Simulation summary

a free-standing (101) film of 6 cation layers cut from tetragonal (P42/nmc) ZrO2, indexed on a 3.6 × 3.6 × 5.2 Å cell, bare, doped with 1 Ge for Zr per 45 Å² cell, dopants in the outermost cation layer | r2SCAN on r2SCAN+rVV10 geometries (remark: not checked against measurements) | solution energy (taking up rutile GeO2 and giving off monoclinic ZrO2) 0.256 eV per Ge | change on doping in the vacuum-level step (face near the dopants minus far face) 0.01 eV
vacuum-separated Hf0.5Zr0.5O2 (100) slab containing 6 cation planes and constructed from the non-centrosymmetric orthorhombic structure (space group Pca2_1), polar axis c, Hf and Zr in alternate planes, 1×2 cell, bare, doped with 1 Ge for Hf per 51 Å² cell, dopants in the outermost cation layer at the face with the lower vacuum level before doping | PBEsol on r2SCAN+rVV10 geometries (remark: not checked against measurements; the doped film is only metastable) | solution energy (taking up rutile GeO2 and giving off monoclinic HfO2) -0.532 eV per Ge | change on doping in the vacuum-level step (face with the higher vacuum level before doping minus face with the lower vacuum level before doping) 0.07 eV